Q: What does PET-OMat-S (machine-learned potential) give for In$_{2}$Al$_{4}$N$_{3}$P$_{3}$ (P3m1) (remark: without LO-TO splitting)?
A: The maximum zone-center phonon frequency (no LO-TO splitting) is 709 cm-1.

Task: estimate the DFT-PBEsol result for TiNbMo$_{6}$ (P4/mmm) (remark: without LO-TO splitting).
Answer: maximum zone-center phonon frequency (no LO-TO splitting) 298 cm-1

Q: What does MACE-MPA-0 (machine-learned potential) give for Mg$_{4}$La$_{4}$BiP$_{3}$O$_{2}$ (Amm2) (remark: without LO-TO splitting)?
A: The maximum zone-center phonon frequency (no LO-TO splitting) is 352 cm-1.

Task: estimate the DFT-PBEsol result for Cs$_{2}$TeO$_{4}$ (I4/mmm) (remark: without LO-TO splitting).
Answer: maximum zone-center phonon frequency (no LO-TO splitting) 722 cm-1

Task: estimate the DFT-r2SCAN result for Rb2GeBr4 (I4/mmm) (remark: without LO-TO splitting).
Answer: maximum zone-center phonon frequency (no LO-TO splitting) 127 cm-1

Q: What does MACE-MPA-0+D3(BJ) (machine-learned potential) give for CaZn$_{2}$O$_{3}$ (P3m1) (remark: without LO-TO splitting)?
A: The maximum zone-center phonon frequency (no LO-TO splitting) is 544 cm-1.

Q: What does DFT-PBEsol give for LuAu2 (P6/mmm) (+3.6% uniaxial strain along [0001]) (remark: without LO-TO splitting)?
A: The maximum zone-center phonon frequency (no LO-TO splitting) is 159 cm-1.

Task: estimate the DFT-HSE06 result for MnHfSb$_{2}$ (P$\bar{3}$m1) (remark: without LO-TO splitting).
Answer: maximum zone-center phonon frequency (no LO-TO splitting) 184 cm-1

Q: What does PET-OMat-S (machine-learned potential) give for SrCaCo$_{2}$In$_{8}$ (Pmm2) (remark: without LO-TO splitting)?
A: The maximum zone-center phonon frequency (no LO-TO splitting) is 232 cm-1.

Q: What does DFT-r2SCAN give for AgAuNiSb (P3m1) (remark: without LO-TO splitting)?
A: The maximum zone-center phonon frequency (no LO-TO splitting) is 230 cm-1.

Task: estimate the DFT-PBEsol result for Zr2Ni3 (Cmce) (remark: without LO-TO splitting).
Answer: maximum zone-center phonon frequency (no LO-TO splitting) 364 cm-1

Q: What does DFT-PBEsol give for Al3N2As (I-4m2) (+1.5% biaxial strain in the (001) plane) (remark: without LO-TO splitting)?
A: The maximum zone-center phonon frequency (no LO-TO splitting) is 615 cm-1.

Q: What does MACE-MPA-0 (machine-learned potential) give for Rh$_{7}$Ge (Pmm2) (remark: without LO-TO splitting)?
A: The maximum zone-center phonon frequency (no LO-TO splitting) is 219 cm-1.

Task: estimate the SevenNet-l3i5 (machine-learned potential) result for Lu$_{4}$NO$_{3}$ (Pm$\bar{3}$m) (remark: without LO-TO splitting).
Answer: maximum zone-center phonon frequency (no LO-TO splitting) 405 cm-1

Q: What does SevenNet-l3i5 (machine-learned potential) give for Sc$_{2}$Mn$_{3}$Fe (P6$_{3}$/mmc) (remark: without LO-TO splitting)?
A: The maximum zone-center phonon frequency (no LO-TO splitting) is 304 cm-1.

Q: What does HISS give for LuPo (P63/mmc) (remark: without LO-TO splitting)?
A: The maximum zone-center phonon frequency (no LO-TO splitting) is 121 cm-1.

Q: What does SevenNet-l3i5 (machine-learned potential) give for HfZrCo$_{2}$Au$_{2}$Zn$_{2}$ (P$\bar{4}$m2) (remark: without LO-TO splitting)?
A: The maximum zone-center phonon frequency (no LO-TO splitting) is 163 cm-1.

Task: estimate the DFT-PBEsol result for NaBiPb$_{2}$O$_{6}$ (C2/m) (remark: without LO-TO splitting).
Answer: maximum zone-center phonon frequency (no LO-TO splitting) 577 cm-1

Q: What does MACE-MPA-0 (machine-learned potential) give for SnGeSi$_{2}$O$_{8}$ (Pm) (remark: without LO-TO splitting)?
A: The maximum zone-center phonon frequency (no LO-TO splitting) is 855 cm-1.

Task: estimate the DFT-HSE06 result for NbAu$_{6}$Zn (P4/mmm) (remark: without LO-TO splitting).
Answer: maximum zone-center phonon frequency (no LO-TO splitting) 160 cm-1

Task: estimate the DFT (LDA) result for Mg$_{2}$TaS$_{3}$ (P$\bar{3}$m1) (remark: without LO-TO splitting).
Answer: maximum zone-center phonon frequency (no LO-TO splitting) 385 cm-1

Task: estimate the PET-OMat-S (machine-learned potential) result for Ag$_{5}$Ga$_{3}$ (C2/m) (remark: without LO-TO splitting).
Answer: maximum zone-center phonon frequency (no LO-TO splitting) 168 cm-1

Task: estimate the PET-OMat-S (machine-learned potential) result for Ta$_{3}$Co (Cmcm) (remark: without LO-TO splitting).
Answer: maximum zone-center phonon frequency (no LO-TO splitting) 195 cm-1

Q: What does Stillinger-Weber (force field) give for Cd$_{5}$Hg$_{2}$S$_{7}$ (R3m) (remark: without LO-TO splitting)?
A: The maximum zone-center phonon frequency (no LO-TO splitting) is 380 cm-1.

Q: What does SevenNet-0 (machine-learned potential) give for K$_{2}$CdSn (Cmcm) (remark: without LO-TO splitting)?
A: The maximum zone-center phonon frequency (no LO-TO splitting) is 174 cm-1.

Task: estimate the MACE-MPA-0 (machine-learned potential) result for Ca$_{2}$Lu$_{3}$ScO$_{8}$ (Cm) (remark: without LO-TO splitting).
Answer: maximum zone-center phonon frequency (no LO-TO splitting) 616 cm-1

Task: estimate the DFT-PBEsol result for In$_{2}$BiTe (P4/mmm) (remark: without LO-TO splitting).
Answer: maximum zone-center phonon frequency (no LO-TO splitting) 123 cm-1

Q: What does MACE-MPA-0 (machine-learned potential) give for SrEuPd2As2 (Imm2) (remark: without LO-TO splitting)?
A: The maximum zone-center phonon frequency (no LO-TO splitting) is 191 cm-1.

Q: What does PET-OMat-S (machine-learned potential) give for W$_{5}$V$_{2}$ (I4/mmm) (remark: without LO-TO splitting)?
A: The maximum zone-center phonon frequency (no LO-TO splitting) is 310 cm-1.

Q: What does DFT-PBEsol give for SrNi$_{2}$Pb$_{2}$ (I4/mmm) (remark: without LO-TO splitting)?
A: The maximum zone-center phonon frequency (no LO-TO splitting) is 203 cm-1.

Task: estimate the DFT-PBEsol result for Y$_{2}$Co$_{5}$As$_{2}$ (P4/mmm) (remark: without LO-TO splitting).
Answer: maximum zone-center phonon frequency (no LO-TO splitting) 355 cm-1

Task: estimate the DFT-r2SCAN result for CuPdSn$_{6}$ (R$\bar{3}$) (remark: without LO-TO splitting).
Answer: maximum zone-center phonon frequency (no LO-TO splitting) 194 cm-1